DFT results

Compound, Case, Theory, Remark, Result
polar orthorhombic ZrO2 with Ti substituting for 12.5% of the cations, "(111) film at +2% biaxial strain, one quasi-random Zr28Ti4O64 cell, uniform polarization reversal through the tetragonal structure", r²SCAN, the same calculation in r2SCAN+rVV10 missed its lab check; the polar phase is strongly distorted; real films switch at far lower fields, intrinsic coercive field from the path's steepest slope (forward) 5.8 MV/cm; intrinsic coercive field from the path's steepest slope (backward) 3.9 MV/cm
a shorted capacitor of polar (Pca21) Hf0.5Zr0.5O2 (001) between Ti-ended TiN(111) electrodes, "8 cation planes thick, ordered alloy, rock-salt TiN strained to fit the film, abrupt single-domain model, polarization counted from cubic fluorite, with La in place of all the outermost cations and 1/2 O removed for each outermost cation at its top interface, polarized away from the top interface", PBEsol on r2SCAN+rVV10 geometries, the same calculation in HSE06 missed its lab check; the film became distorted at an interface, electron barrier (interface that the polarization points away from) 1.60 eV; electron barrier (interface that the polarization points toward) 0.26 eV; hole barrier (interface that the polarization points away from) 2.42 eV; hole barrier (interface that the polarization points toward) 3.77 eV